Calculated properties

formula; space group; case; method; defect formation enthalpy with the Fermi energy at midgap [eV]
hexagonal BaLiAs; P-6m2; Se substitutional on As (Se(As)), defect formation energy minimized over growth conditions; r2SCAN+rVV10 with HSE06 band edges; -0.08